Ag1 Mn1 Te2 Tl1 (No. 22); r2SCAN; theoretical E_g: 0.83 eV
Cd2 Cu1 Se4 Sn1 (No. 44); HSE06 (remark: doubtful: it includes the strain energy of another functional's geometry); formation enthalpy: -0.17 eV atom⁻¹
vacancy-ordered double perovskite Rb2SeBr6 (Fm-3m), -2.4% uniaxial strain along [111]; r2SCAN; strain energy per atom: 1.584 meV per atom; σ (uniaxial, tension positive): -0.620 GPa
Cr1 Pd6 Rh1 (No. 123); PBEsol (remark: doubtful); Debye temperature from elastic constants: 356.9 K
C₂₄H₁₀F₂₄N₁₀Co₂ (No. 2); r2SCAN+rVV10; theoretical E_g: 2.54 eV
Cu1 Pt4 Ti1 (No. 216); EAM (force field); cell volume per atom: 15.5 Å³ per atom
As2 O9 S2 (No. 14), external pressure of 2 GPa; HSE06+D3(BJ); theoretical E_g: 6.03 eV
Au2In2S3Te (C2); LDA (remark: doubtful: it includes the strain energy of another functional's geometry); formation enthalpy: -0.30 eV atom⁻¹
Ba1 Ca1 O2 (No. 123); MACE-MPA-0 (machine-learned potential); VRH shear modulus G: 47.66 GPa; E_VRH: 119.6 GPa; single-crystal elastic constant C11: 137.8 GPa; single-crystal elastic constant C12: 52.77 GPa; single-crystal elastic constant C13: 47.58 GPa; single-crystal elastic constant C33: 161.3 GPa
indium trichloride (InCl₃), sheet; HSE06; E_vac − E_VBM: 9.19 eV
Ga8Te5Se3 (Pm), Pm order with 47% unlike pairs; rev-vdW-DF2; total energy with respect to the Pm configuration with 36% unlike-atom pairs: -5.216 meV per atom
Ta8 Te3 (No. 166); r2SCAN+rVV10; near-Fermi-level density of states (DOS, window half-width ≈ 0.4 eV): 0.912 states/eV per atom
H3 Nb2 Se6 Ta1 (No. 9); HSE06+D3; theoretical density: 6.998 g/cm^3; avg. NN distance r_NN: 2.286 angstrom; cell length a: 5.876 angstrom; cell parameter along the b axis: 10.18 angstrom; lattice parameter c: 13.53 angstrom; conventional-cell β: 98.33 degrees
Ca1 Se3 Ti1 (No. 221); TASK; near-Fermi-level density of states (DOS, window half-width ≈ 0.2 eV): 0.259 states/eV per atom
Na1 O1 S2 V2 (No. 123); HSE06; near-Fermi-level density of states (DOS, window half-width ≈ 0.4 eV): 0.139 states/eV per atom; maximum site-projected spin moment: 1.807 Bohr magnetons
V7Fe (I4/mmm); MACE-MPA-0 (machine-learned potential); incompressibility: 219 GPa